Crystal  Symmetry  Theory  Remark  Result
GaAl2N3  P3m1  r2SCAN+SOC  doubtful  hole mass (harmonic mean over directions) 0.587 m_e
Sr5CaN2Bi2  I4/mmm  PET-OMAD-S (machine-learned potential)  -  bulk modulus 49 GPa